Calculated properties

Formula  Symmetry  Case  Functional  Result
BAl3N4  P-43m, #215  -  LDA  theoretical density 3.420 g/cm^3; mean NN distance 1.721 angstrom; lattice constant a 4.155 angstrom; mean bond length between the B site and its 4 nearest neighbours 1.637 angstrom
GeSiO4  P6_3, #173  -3% biaxial strain parallel to (0001)  CHGNet 0.3.0+D3(BJ) (machine-learned potential)  atomic volume 15.6 Å3/atom